| crystal | symmetry | theory | remark | result |
|---|---|---|---|---|
| Sc3Ti3Ru2Al4 | I4/mmm, No. 139 | DFT-PBEsol | - | near-Fermi-level density of states (DOS, window half-width ≈ 0.4 eV) 0.788 states/eV per atom |
| V2Ir3Si | P4/mmm, No. 123 | optB88-vdW | doubtful: it includes the strain energy of another functional's geometry | formation energy -0.44 eV/atom |